Simulation summary

| Compound | System | Theory | Remark | log10 of the equilibrium fractional coverage of the molecular (non-dissociated) precursor state at 400 °C, ignoring its reactions |
|---|---|---|---|---|
| non-crystalline SiO₂ with 4.1 surface OH groups per square nanometer | MoO2Cl2 adsorbed on a full inhibitor layer of butyl(dimethylamino)dimethylsilane (bound by SiMe2(nBu)(NMe2) + H* → SiC6H15* + C2H7N; 2.1 per nm²), less one molecule per cell,, 1.45 nm² supercell, gas pressure 10 Pa | transition-state theory on ωB97M-V//r2SCAN+rVV10 | not checked against measurements; one patch of a glass that a learned potential made; the slab has a lower form; with estimated vibrations | -8.3 |